Simulation summary

Rb₂LiGaAs₂ (Ibam, No. 72) by r²SCAN+rVV10 → hole mass (along a) 0.44 m_e, hole mass (along c) 0.99 m_e, hole mass (along b) 7.8 m_e
Ca₂YRuO₆ (Pc, No. 7) by DFT (r2SCAN) → hole mass (at 16° from c) 7.3 m_e, hole mass (at 16° from the normal to the bc plane) 13 m_e, hole mass (along b) 22 m_e
C₁₀H₁₄B₂CdCl₄N₂O₄ (P-1, No. 2) by r²SCAN+rVV10 → hole mass (at 4° from b) 10 m_e, hole mass (at 14° from a) 17 m_e
scandium sesquitelluride (Sc₂Te₃) (P-1, No. 2) by r²SCAN+rVV10 → hole mass (at 3° from b) 0.26 m_e, hole mass (at 9° from the normal to the bc plane) 0.27 m_e, hole mass (normal to the ab plane) 0.49 m_e
SrCrCmZrO₆ (R3m, No. 160) by r²SCAN+U → hole mass (in the ab plane) 3.6 m_e, hole mass (along c) 33 m_e
ScPaI6 (C2/m) by r²SCAN+rVV10 → hole mass (along [101]) 2.5 m_e, hole mass (along b) 16 m_e
PdV₂O₆ (C2/c, No. 15) by DFT (r2SCAN) → hole mass (along c) 1.2 m_e, hole mass (along b) 2.8 m_e, hole mass (normal to the bc plane) 4.8 m_e
Cs₂GeW₃O₁₂ (C2, No. 5) by DFT (r2SCAN) → hole mass (at 17° from a) 1.4 m_e, hole mass (at 17° from the normal to the ab plane) 3.6 m_e, hole mass (along b) 4.4 m_e